DFT results

| compound | system | method | remark | result |
|---|---|---|---|---|
| Ni-site Mn at the commensurate NiAl(110)/TaN(0001) heterointerface, with TaN in the WC structure type and Ta-terminated | substitutional at the Ni site under greatest compression, 1.51 nm² per solute, 13:20 supercell matching, rotation 16.1°, in-plane strain in TaN of 1.5% and -0.6% | DFT (r2SCAN) | not checked against measurements; an idealized interface, with no sites tried inside the TaN | E$_{seg}$ relative to a substitutional site in bulk NiAl (negative if bound) 0.07 eV |
| Zn in place of Ni at the Σ = 9 (221) symmetric tilt grain boundary (tilt axis [1$\bar{1}$0]) in CsCl-type NiAl | segregation site: most compressed Ni, boundary area per solute atom = 0.74 nm² | DFT (r2SCAN) | not checked against measurements | E$_{seg}$ relative to a substitutional site in bulk NiAl (negative if bound) -0.80 eV |
| W substituting for Al at the coincidence interface of NiAl(110) with N-terminated wurtzite AlN(000-1) | one solute atom per 0.93 nm², matched at 8:11 surface cells, rotated by 12.4°, AlN strained by 3.7% and -2.7% | RPBE | not checked against measurements; an idealized interface, with no sites tried inside the AlN | solute binding energy at the most stable site relative to a substitutional site in bulk NiAl, negative if bound -0.45 eV |
| Ti in place of an interfacial Al atom in the NiAl(110)/Ru(0001) coincidence cell | replacing aluminum 3.1 Å away from the interface, one solute atom every 0.93 nm², ruthenium strained -0.2% and -2.2% to fit a 8:15 ratio of surface cells at 30° rotation | DFT (r2SCAN) | not checked against measurements; an idealized interface, with no sites tried inside the Ru | E$_{seg}$ relative to a substitutional site in bulk NiAl (negative if bound) -0.10 eV |